DFT results

With HSEsol, we obtain for Cl substituting for S (next to 4 Cd) in CdZnSSe (P3m1) (25% Cl) a computed E_gap (HOMO-LUMO) of 0.000 eV.